Calculated properties

## Ti3Rh4In (space group Pmma)
r2SCAN results
field gradient Vzz (In): -1.72 ×10²¹ V/m²
field gradient's asymmetry (In): 0.57
quadrupole coupling size (In): 32.2 MHz
highest NQR line (In): 5.21 MHz

## orthorhombic Rb₂CrCl₅·H₂O (space group Pnma)
r2SCAN+U results
field gradient Vzz (Rb): 2.33 ×10²¹ V/m²
field gradient's asymmetry (Rb): 0.38
quadrupole coupling size (Rb): 7.53 MHz
highest NQR line (Rb): 3.86 MHz
field gradient Vzz (Cr): 1.32 ×10²¹ V/m²
field gradient's asymmetry (Cr): 0.05